DFT results

1. Cd4HgS4Se (P1), Bi substituting for S (site 4 of 4), 1 in 12: r2SCAN net magnetic moment of the simulation cell (spin only) 1 μ_B, highest spin magnetic moment among all atomic sites 0.271 μ_B
2. scheelite-type barium tungstate, Ti substituting for W (Ti_W), 1 out of 8: OFR2 net magnetic moment of the simulation cell (spin only) 2.002 μ_B, highest spin magnetic moment among all atomic sites 0.396 μ_B
3. CuKS (P63/mmc, no. 194), Ba substituting for K (Ba_K), 1 out of 8: LDA (remark: doubtful) net magnetic moment of the simulation cell (spin only) 0.000 μ_B, highest spin magnetic moment among all atomic sites 0.000 μ_B
4. F8HfSn2, neutral missing F atom (v_F) (site 3 of 3) in a sheet, 33-atom supercell: vdW-DF-C09 net magnetic moment of the simulation cell (spin only) 1 μ_B, highest spin magnetic moment among all atomic sites 0.607 μ_B
5. Na5O6Pu (C2/m, no. 12), P substituting for O (P_O) (site 1 of 2), 1 out of 18: r2SCAN net magnetic moment of the simulation cell (spin only) 3.999 μ_B, highest spin magnetic moment among all atomic sites 1.547 μ_B
6. GaLiSe4Zn2 (I-42m, no. 121), Sn substituting for Ga (Sn_Ga), 1 out of 4: PBEsol (remark: doubtful) net magnetic moment of the simulation cell (spin only) 0.104 μ_B, highest spin magnetic moment among all atomic sites 0.018 μ_B
7. 8H-zinc sulphide, Bi substituting for S (Bi_S) (site 1 of 4), 1 out of 32: MS1 (remark: doubtful: the moment doesn't fit the electron count, so bands are partly filled on this k-mesh) net magnetic moment of the simulation cell (spin only) 0.556 μ_B, highest spin magnetic moment among all atomic sites 0.162 μ_B
8. As3Ga4In3P4 (R3m, no. 160), neutral missing Ga atom (v_Ga) (next to 4 As), 42-atom supercell: OFR2 (remark: doubtful: the moment doesn't fit the electron count, so bands are partly filled on this k-mesh) net magnetic moment of the simulation cell (spin only) 0.556 μ_B, highest spin magnetic moment among all atomic sites 0.063 μ_B
9. 2H-CuAlO2 (P63/mmc), Se substituting for Al, 1 in 8: LDA (remark: doubtful) net magnetic moment of the simulation cell (spin only) 0.002 μ_B, highest spin magnetic moment among all atomic sites 0.000 μ_B
10. Cl2PdSe6 (P21/c, no. 14), P substituting for Se (P_Se) (site 1 of 3), 1 out of 24: LDA net magnetic moment of the simulation cell (spin only) 1 μ_B, highest spin magnetic moment among all atomic sites 0.544 μ_B
11. tetragonal STO, N substituting for O (N_O) (6-fold site), dopant: N, 16.7%: LAK net magnetic moment of the simulation cell (spin only) 1 μ_B, highest spin magnetic moment among all atomic sites 0.578 μ_B
12. CrF5 (Pbcm), Ta substituting for Cr, 1 in 4: r2SCAN net magnetic moment of the simulation cell (spin only) 3 μ_B, highest spin magnetic moment among all atomic sites 0.881 μ_B